K$_{3}$Tm$_{3}$NpS$_{8}$ (R$\bar{3}$m) by r2SCAN+rVV10 => 3p-projected electron count per K site in the occupied bands 6.0, centre of gravity of the occupied K 3p states with respect to the top of the valence band -13.13 eV, 5d-projected electron count per Tm site in the occupied bands 1.8, 6d-projected electron count per Np site in the occupied bands 2.3, 5f-projected electron count per Np site in the occupied bands 3.9, centre of gravity of the occupied Np 5f states with respect to the top of the valence band -0.49 eV
Tl$_{2}$ZrI$_{2}$Br$_{4}$ (C2/m) by r2SCAN+rVV10 => 4p-projected electron count per Br site in the occupied bands 5.3, centre of gravity of the occupied Br 4p states with respect to the top of the valence band -1.87 eV
Ca$_{2}$Ag$_{4}$In$_{3}$ (Cmce) by r2SCAN => 4d-projected electron count per Ag site in the occupied bands 9.8, DOS-weighted average of E − E$_{F}$ over occupied Ag 4d states -5.17 eV, 5s-projected electron count per In site in the occupied bands 1.4, DOS-weighted average of E − E$_{F}$ over occupied In 5s states -5.70 eV, 5p-projected electron count per In site in the occupied bands 2.7, DOS-weighted average of E − E$_{F}$ over occupied In 5p states -2.53 eV
ScMnCoB$_{2}$ (I$\bar{4}$m2) by r2SCAN => 2p-projected electron count per B site in the occupied bands 2.7, DOS-weighted average of E − E$_{F}$ over occupied B 2p states -3.53 eV
Ca3Zn2In2 (Cmmm) by r2SCAN => 3d-projected electron count per Zn site in the occupied bands 10, DOS-weighted average of E − E$_{F}$ over occupied Zn 3d states -7.44 eV, 5s-projected electron count per In site in the occupied bands 1.6, DOS-weighted average of E − E$_{F}$ over occupied In 5s states -5.22 eV, 5p-projected electron count per In site in the occupied bands 2.9, DOS-weighted average of E − E$_{F}$ over occupied In 5p states -1.54 eV
HfNiPdIn (F-43m) by r2SCAN => 5d-projected electron count per Hf site in the occupied bands 3.0, DOS-weighted average of E − E$_{F}$ over occupied Hf 5d states -2.85 eV, 3d-projected electron count per Ni site in the occupied bands 8.9, DOS-weighted average of E − E$_{F}$ over occupied Ni 3d states -1.86 eV, 4d-projected electron count per Pd site in the occupied bands 9.2, DOS-weighted average of E − E$_{F}$ over occupied Pd 4d states -3.93 eV
La$_{2}$YPd$_{2}$AgIn$_{3}$ (Amm2) by r2SCAN => 4d-projected electron count per Pd site in the occupied bands 9.2, DOS-weighted average of E − E$_{F}$ over occupied Pd 4d states -3.21 eV, 4d-projected electron count per Ag site in the occupied bands 9.7, DOS-weighted average of E − E$_{F}$ over occupied Ag 4d states -5.44 eV, 5s-projected electron count per In site in the occupied bands 1.2, DOS-weighted average of E − E$_{F}$ over occupied In 5s states -5.56 eV
YTaFe (P4/nmm) by r2SCAN => 4d-projected electron count per Y site in the occupied bands 2.1, DOS-weighted average of E − E$_{F}$ over occupied Y 4d states -1.66 eV, 5d-projected electron count per Ta site in the occupied bands 4.1, DOS-weighted average of E − E$_{F}$ over occupied Ta 5d states -2.09 eV, 3d-projected electron count per Fe site in the occupied bands 6.9, DOS-weighted average of E − E$_{F}$ over occupied Fe 3d states -1.86 eV
Hf$_{2}$ZrNi$_{2}$Pd$_{2}$As$_{4}$ (Pm) by r2SCAN => 5d-projected electron count per Hf site in the occupied bands 3.1, DOS-weighted average of E − E$_{F}$ over occupied Hf 5d states -3.37 eV, 4d-projected electron count per Zr site in the occupied bands 3.1, DOS-weighted average of E − E$_{F}$ over occupied Zr 4d states -3.03 eV, 3d-projected electron count per Ni site in the occupied bands 8.9, DOS-weighted average of E − E$_{F}$ over occupied Ni 3d states -2.40 eV
Ba$_{2}$LaPt (P4/nmm) by r2SCAN => 5p-projected electron count per Ba site in the occupied bands 6.0, DOS-weighted average of E − E$_{F}$ over occupied Ba 5p states -14.78 eV, 5d-projected electron count per La site in the occupied bands 2.0, DOS-weighted average of E − E$_{F}$ over occupied La 5d states -2.71 eV, 4f-projected electron count per La site in the occupied bands 0.2, DOS-weighted average of E − E$_{F}$ over occupied La 4f states -2.70 eV
Ti$_{4}$InC$_{2}$Bi (P$\bar{6}$m2) by r2SCAN => 2p-projected electron count per C site in the occupied bands 3.4, DOS-weighted average of E − E$_{F}$ over occupied C 2p states -3.69 eV, 6s-projected electron count per Bi site in the occupied bands 1.7, DOS-weighted average of E − E$_{F}$ over occupied Bi 6s states -12.02 eV, 6p-projected electron count per Bi site in the occupied bands 3.5
La$_{3}$Al$_{3}$Ge$_{2}$ (Cmcm) by r2SCAN => 4s-projected electron count per Ge site in the occupied bands 1.2, DOS-weighted average of E − E$_{F}$ over occupied Ge 4s states -9.05 eV, 4p-projected electron count per Ge site in the occupied bands 2.9, DOS-weighted average of E − E$_{F}$ over occupied Ge 4p states -2.84 eV
Zr6AgAl (I4/mmm) by r2SCAN => 4d-projected electron count per Zr site in the occupied bands 3.1, DOS-weighted average of E − E$_{F}$ over occupied Zr 4d states -1.49 eV, 4d-projected electron count per Ag site in the occupied bands 9.7, DOS-weighted average of E − E$_{F}$ over occupied Ag 4d states -5.38 eV, 3p-projected electron count per Al site in the occupied bands 2.5, DOS-weighted average of E − E$_{F}$ over occupied Al 3p states -2.35 eV
CePtSi$_{2}$ (Cmcm) by r2SCAN => 3p-projected electron count per Si site in the occupied bands 2.8, DOS-weighted average of E − E$_{F}$ over occupied Si 3p states -3.69 eV
K$_{2}$CdNiF$_{6}$ (Fm$\bar{3}$m) by r2SCAN+U => 2p-projected electron count per F site in the occupied bands 5.8, centre of gravity of the occupied F 2p states with respect to the top of the valence band -2.90 eV
La$_{2}$RuPd$_{3}$Ge$_{4}$ (P$\bar{4}$m2) by r2SCAN => 4d-projected electron count per Pd site in the occupied bands 9.2, DOS-weighted average of E − E$_{F}$ over occupied Pd 4d states -3.87 eV, 4s-projected electron count per Ge site in the occupied bands 1.4, DOS-weighted average of E − E$_{F}$ over occupied Ge 4s states -8.91 eV, 4p-projected electron count per Ge site in the occupied bands 2.7, DOS-weighted average of E − E$_{F}$ over occupied Ge 4p states -3.30 eV
La$_{2}$NpS$_{5}$ (Pnma) by r2SCAN => 3p-projected electron count per S site in the occupied bands 4.6, centre of gravity of the occupied S 3p states with respect to the top of the valence band -2.16 eV
C5H7N5O2S (P21/c) by r2SCAN+rVV10 => 2p-projected electron count per C site in the occupied bands 2.9, centre of gravity of the occupied C 2p states with respect to the top of the valence band -4.61 eV, 1s-projected electron count per H site in the occupied bands 0.7, centre of gravity of the occupied H 1s states with respect to the top of the valence band -5.17 eV, 2p-projected electron count per O site in the occupied bands 4.7, centre of gravity of the occupied O 2p states with respect to the top of the valence band -4.38 eV
MnPd4Sn (C2/m) by r2SCAN => 3d-projected electron count per Mn site in the occupied bands 5.4, DOS-weighted average of E − E$_{F}$ over occupied Mn 3d states -3.34 eV, 4d-projected electron count per Pd site in the occupied bands 9.4, DOS-weighted average of E − E$_{F}$ over occupied Pd 4d states -2.92 eV, 5s-projected electron count per Sn site in the occupied bands 1.3, DOS-weighted average of E − E$_{F}$ over occupied Sn 5s states -8.40 eV
C16H14Cl3N3O (P-1) by r2SCAN+rVV10 => 2p-projected electron count per C site in the occupied bands 2.7, centre of gravity of the occupied C 2p states with respect to the top of the valence band -5.30 eV, 1s-projected electron count per H site in the occupied bands 0.6, centre of gravity of the occupied H 1s states with respect to the top of the valence band -6.50 eV, 2p-projected electron count per O site in the occupied bands 5.0, centre of gravity of the occupied O 2p states with respect to the top of the valence band -4.36 eV
Sc6In2C (Fm-3m) by r2SCAN => 3d-projected electron count per Sc site in the occupied bands 1.8, DOS-weighted average of E − E$_{F}$ over occupied Sc 3d states -1.76 eV, 5s-projected electron count per In site in the occupied bands 1.2, DOS-weighted average of E − E$_{F}$ over occupied In 5s states -6.05 eV, 5p-projected electron count per In site in the occupied bands 2.9, DOS-weighted average of E − E$_{F}$ over occupied In 5p states -1.98 eV
La$_{2}$AgAuGe$_{2}$ (P$\bar{6}$m2) by r2SCAN => 5d-projected electron count per La site in the occupied bands 2.0, DOS-weighted average of E − E$_{F}$ over occupied La 5d states -2.79 eV, 4f-projected electron count per La site in the occupied bands 0.2, DOS-weighted average of E − E$_{F}$ over occupied La 4f states -1.95 eV, 4d-projected electron count per Ag site in the occupied bands 9.7, DOS-weighted average of E − E$_{F}$ over occupied Ag 4d states -5.55 eV
CaAs2P (P-1) by r2SCAN => 4s-projected electron count per As site in the occupied bands 1.7, DOS-weighted average of E − E$_{F}$ over occupied As 4s states -11.03 eV, 4p-projected electron count per As site in the occupied bands 3.8, DOS-weighted average of E − E$_{F}$ over occupied As 4p states -3.29 eV, 3p-projected electron count per P site in the occupied bands 3.4, DOS-weighted average of E − E$_{F}$ over occupied P 3p states -4.76 eV
RaMg2OsH8 (P42/mmc) by r2SCAN => 5d-projected electron count per Os site in the occupied bands 7.6, centre of gravity of the occupied Os 5d states with respect to the top of the valence band -1.29 eV, 1s-projected electron count per H site in the occupied bands 1.4, centre of gravity of the occupied H 1s states with respect to the top of the valence band -3.16 eV